{"compound": "Mo(PF3)6 adsorbed on Mo(110) precovered with 8.0 CO per nm²", "system": "1.75 nm² cell", "method": "rev-vdW-DF2", "longest molybdenum-phosphorus bond length in the adsorbate [Å]": 2.37, "d(F–P) in the adsorbate [Å]": 1.58}